Q: What does DFT (r2SCAN) give for tetragonal LaCoPN in P4/nmm, no. 129?
A: The absorptive part of the interband relative permittivity at 3 eV is 9.5 and the absorptive part of the interband relative permittivity at 5 eV is 6.6.

Q: What does DFT (r2SCAN) give for Ni2Pt2Cu in Immm?
A: The absorptive part of the interband relative permittivity at 3 eV is 12 and the absorptive part of the interband relative permittivity at 5 eV is 5.4.

Q: What does DFT (r2SCAN) give for tetragonal Zr2Ti5Ni2Zn in P4/mbm, no. 127?
A: The absorptive part of the interband relative permittivity at 0.5 eV is 72, the absorptive part of the interband relative permittivity at 0.75 eV is 54, the absorptive part of the interband relative permittivity at 1 eV is 43, the absorptive part of the interband relative permittivity at 1.25 eV is 35, the absorptive part of the interband relative permittivity at 1.5 eV is 29 and the absorptive part of the interband relative permittivity at 2 eV is 24.

Q: What does DFT (r2SCAN) give for tetragonal SmNi2P2 in I4/mmm, no. 139?
A: The absorptive part of the interband relative permittivity at 3 eV is 11 and the absorptive part of the interband relative permittivity at 5 eV is 7.8.

Task: estimate the DFT (r2SCAN) result for CuAg4Ga2 in Cmmm.
Answer: absorptive part of the interband relative permittivity at 3 eV 7.3 and absorptive part of the interband relative permittivity at 5 eV 4.2

Q: What does DFT (r2SCAN) give for orthorhombic ZrCuSi in Pnma, no. 62?
A: The absorptive part of the interband relative permittivity at 3 eV is 15 and the absorptive part of the interband relative permittivity at 5 eV is 11.

Task: estimate the r2SCAN+rVV10 result for monoclinic Pd2AuTe4 in C2/m, no. 12.
Answer: absorptive part of the interband relative permittivity at 3 eV 6.8 and absorptive part of the interband relative permittivity at 5 eV 6.3

Task: estimate the DFT (r2SCAN) result for tetragonal Sc2MgRuC in P4/mmm, no. 123.
Answer: absorptive part of the interband relative permittivity at 3 eV 12 and absorptive part of the interband relative permittivity at 5 eV 7.9